At the rev-vdW-DF2//PBE0-D3(BJ) level, the gas-phase reaction Ir(acac)3 → Ir(acac)2(CH3) + CH3C(O)CHCO (acac: acetylacetonate) (remark: the same calculation in ωB97M-V missed its lab check on main-group barriers; a bond opens before this saddle, over an unknown barrier) shows a ΔH‡(298 K), single step of 334.8 kJ/mol.
At the CCSD(T)//PBE0-D3(BJ) level, the gas-phase reaction Al(C2H5)2I → AlH(C2H5)I + C2H4 (remark: the same calculation in ωB97M-V missed its lab check on main-group barriers) shows a ΔH‡(298 K), single step of 140.4 kJ/mol.
According to r2SCAN-D4//PBE0-D3(BJ), the gas-phase reaction IrCp(CO)2 + NH3 → Ir(NH2)(CO)2 + CpH (remark: not checked against measurements; the saddle lies below the separated products; the barrier from the reactants' complex may be much higher) has a ΔH‡ (298 K), one step, relative to separated reactants of 94.2 kJ/mol.
According to ωB97M-V//PBE0-D3(BJ), the gas-phase reaction W(NEt2)6 + NH3 → W(NH2)(NEt2)5 + HNEt2 (remark: not checked against measurements; the barrier from the reactants' complex may be much higher) has a ΔH‡ (298 K), one step, relative to separated reactants of 277.9 kJ/mol, a ΔG‡ (298 K, 1 bar), one step, relative to separated reactants of 331 kJ/mol, a ΔG‡ (500 K, 1 bar), one step, relative to separated reactants of 365 kJ/mol and a ΔG‡ (700 K, 1 bar), one step, relative to separated reactants of 398 kJ/mol.
At the PW6B95-D3(BJ)//ωB97X-D3(BJ) level, the gas-phase reaction Hf(CH3)2Cp2 + cyclo[NHSiH2NHSiH2] → Hf(cyclo[NSiH2NHSiH2])(CH3)Cp2 + CH4 (second reactant: a molecular model of a silazane ring of two Si; surface modeled: silicon nitride) (remark: not checked against measurements; a structure keeps a stray imaginary mode) shows an enthalpy barrier at 298 K with respect to the free reactants on the singlet potential energy surface of 36.0 kJ/mol.
According to r2SCAN+rVV10//PBE0-D3(BJ), the gas-phase reaction vtms → SiH(CH3)3 + C2H2 (vtms: vinyltrimethylsilane, SiC5H12) (remark: the same calculation in ωB97M-V missed its lab check on main-group barriers) has a ΔH‡(298 K), single step of 355.4 kJ/mol.
At the ωB97M-V//ωB97X-D3(BJ) level, the gas-phase reaction Hf(CH3)2Cp2 + Si(OH)2(OSiH3)2 → Hf(OSi(OH)(OSiH3)2)(CH3)Cp2 + CH4 (second reactant: a molecular model of a geminal silanol; surface modeled: silica) (remark: not checked against measurements) shows an enthalpy barrier at 298 K with respect to the free reactants on the singlet potential energy surface of 1.7 kJ/mol.
According to r2SCAN-D4//PBE0-D3(BJ), the gas-phase reaction TiCp2Me2 + NH3 → TiCp2Me(NH2) + CH4 (remark: not checked against measurements; the barrier from the reactants' complex may be much higher) has a ΔH‡ (298 K), one step, relative to separated reactants of 114.3 kJ/mol.
At the r2SCAN-D4//PBE0-D3(BJ) level, the gas-phase reaction HfCp(NMe2)3 + HF → HfF(NMe2)3 + CpH (remark: not checked against measurements; the barrier from the reactants' complex may be much higher) shows a ΔH‡ (298 K), one step, relative to separated reactants of 10.2 kJ/mol.
At the r2SCAN-D4//ωB97X-D3(BJ) level, the gas-phase abstraction reaction of NbCl5 with CH3 to give NbCl4 and CH3Cl (remark: the same calculation in ωB97M-V missed its lab check on activation energies) shows an activation enthalpy at 298 K relative to the separated reactants on the doublet surface of 5.0 kJ/mol.
At the PBE0-D3(BJ)//ωB97X-D3(BJ) level, the formation of MoO(OH)2Cl2 from MoO2Cl2 and H2O via gas-phase addition (remark: not checked against measurements) shows an enthalpy barrier at 298 K with respect to the free reactants on the singlet potential energy surface of 66.7 kJ/mol.
According to PBE0-D3(BJ)//ωB97X-D3(BJ), the gas-phase insertion TiCpCl3 + SiCl2 → Ti(SiCl3)CpCl2 (remark: the same calculation in ωB97M-V missed its lab check on activation energies) has an enthalpy barrier at 298 K with respect to the free reactants on the singlet potential energy surface of -24.5 kJ/mol.
According to CCSD(T)//ωB97X-D3(BJ), the gas-phase reaction HF + cyclo[CH2SiH2CH2SiH2] → CH3SiH2CH2SiH2F (second reactant: a molecular model of a carbosilane ring of two Si; surface modeled: a low-k organosilicate) (remark: not checked against measurements) has an enthalpy barrier at 298 K with respect to the free reactants on the singlet potential energy surface of 108.3 kJ/mol.
At the r2SCAN-D4//PBE0-D3(BJ) level, the gas-phase reaction MoCl4 + SiH4 → MoHCl3 + SiH3Cl (remark: not checked against measurements; oxidative addition wasn't searched) shows a ΔH‡ (298 K), one step, relative to separated reactants of 92.8 kJ/mol.
According to PW6B95-D3(BJ)//ωB97X-D3(BJ), the ligand-exchange reaction Ni(tmeda)Cl2(g) + Si2H6(g) → NiH(tmeda)Cl(g) + SiH3SiH2Cl(g) (tmeda: tetramethylethylenediamine) (remark: not checked against measurements; the saddle lies below the separated products) has an enthalpy of activation at 298 K (triplet pathway, from separated reactants) of 66.6 kJ/mol.
According to ωB97M-V//PBE0-D3(BJ), the gas-phase reaction As(NiPr2)3 → As(NHiPr)(NiPr2)2 + propene (remark: not checked against measurements) has a one-step activation enthalpy at 298 K of 265.8 kJ/mol, a G_TS − G_reactants at 298 K and 1 bar, single step of 264 kJ/mol, a G_TS − G_reactants at 500 K and 1 bar, single step of 263 kJ/mol and a G_TS − G_reactants at 700 K and 1 bar, single step of 261 kJ/mol.
According to r2SCAN-D4//ωB97X-D3(BJ), the gas-phase abstraction reaction of WBr5 with CH3 to give WBr4 and CH3Br (remark: the same calculation in ωB97M-V missed its lab check on activation energies; strong spin-orbit coupling is left out) has an enthalpy of activation at 298 K (triplet pathway, from separated reactants) of -12.5 kJ/mol.
According to r2SCAN+rVV10//ωB97M-V, the gas-phase reaction SiClI3 → SiClI + I2 (remark: the same calculation in ωB97M-V missed its lab check on main-group barriers; the saddle lies below the separated products) has a ΔH‡(298 K), single step of 273.1 kJ/mol.
According to r2SCAN-D4//ωB97X-D3(BJ), the gas-phase reaction HF + cyclo[OSiH2OSiH2] → HOSiH2OSiH2F (second reactant: a molecular model of a siloxane ring of two Si; surface modeled: silica) (remark: not checked against measurements) has an enthalpy barrier at 298 K with respect to the free reactants on the singlet potential energy surface of 14.6 kJ/mol.
At the PBE0-D3(BJ)//ωB97X-D3(BJ) (ωB97X-V for some structures) level, the oxidative addition reaction Mo(CO)5 + SiH2Cl2 → MoH(SiHCl2)(CO)5 in the gas phase (remark: the same calculation in ωB97M-V missed its lab check on activation energies) shows an enthalpy barrier at 298 K with respect to the free reactants on the singlet potential energy surface of -74.0 kJ/mol.
At the ωB97M-V//PBE0-D3(BJ) level, the gas-phase reaction Al(N(CH3)2)(C2H5)2 → AlH(C2H5)2 + CH3NCH2 (remark: this method missed its lab check on main-group barriers; the saddle lies below the separated products) shows a ΔH‡(298 K), single step of 159.1 kJ/mol.
According to ωB97M-V//PBE0-D3(BJ), the gas-phase reaction BaEt2 → BaHEt + C2H4 (remark: not checked against measurements; the saddle lies below the separated products) has a one-step activation enthalpy at 298 K of 76.2 kJ/mol, a G_TS − G_reactants at 298 K and 1 bar, single step of 76 kJ/mol, a G_TS − G_reactants at 500 K and 1 bar, single step of 76 kJ/mol and a G_TS − G_reactants at 700 K and 1 bar, single step of 75 kJ/mol.
According to PBE0-D3(BJ)//ωB97X-D3(BJ), the gas-phase silylation Ni(CH2CHCH2)Cp + Si2H6 → Ni(SiH3)Cp + SiH3CH2CHCH2 (remark: not checked against measurements; the saddle lies below the separated products) has an enthalpy barrier at 298 K with respect to the free reactants on the singlet potential energy surface of 51.3 kJ/mol.
At the PBE0-D3(BJ) level, the gas-phase reaction Zn(NHtBu)2 → Zn(NH2)(NHtBu) + Me2C=CH2 (remark: not checked against measurements) shows a one-step activation enthalpy at 298 K of 259.1 kJ/mol and a one-step activation entropy at 298 K and 1 bar of 4 J/(mol K).